formula & space group & case & theory & result \\
\hline
orthorhombic Ru$_3$CoNi$_8$ & Pmmm & - & PET-OMat-S (machine-learned potential) & lowest zone-center optical phonon frequency (negative if imaginary) 100.2 1/cm \\
orthorhombic Mn$_3$Ni$_2$AgP$_3$ & Amm2 & - & MACE-MPA-0 (machine-learned potential) & lowest zone-center optical phonon frequency (negative if imaginary) 76.53 1/cm \\
Li3BaGaTe4 & P-43m & on the lattice of Li3SrGaTe4 & PET-OMAD-S (machine-learned potential) & lowest zone-center optical phonon frequency (negative if imaginary) 46.26 1/cm \\
tetragonal Ba$_2$TiPbO$_6$ & P4/mmm & - & SevenNet-l3i5 (machine-learned potential) & lowest zone-center optical phonon frequency (negative if imaginary) -331.5 1/cm \\
A15 Zr$_3$Sn & - & - & PBEsol & lowest zone-center optical phonon frequency (negative if imaginary) 90.80 1/cm \\
tetragonal Pb$_2$HfTiO$_6$ & P4mm & biaxially strained by -0.75% in the (100) plane & PBE & lowest zone-center optical phonon frequency (negative if imaginary) 39.11 1/cm; average electronic part of the relative permittivity 6.334; orientationally averaged refractive index in the long-wavelength limit 2.517 \\
Mo2Zr2C3N & R-3m & - & PET-MAD-S 1.6 (machine-learned potential) & lowest zone-center optical phonon frequency (negative if imaginary) 74.52 1/cm \\
orthorhombic Pb$_4$CGe$_3$ & Amm2 & - & PET-OMat-S (machine-learned potential) & lowest zone-center optical phonon frequency (negative if imaginary) 20.60 1/cm \\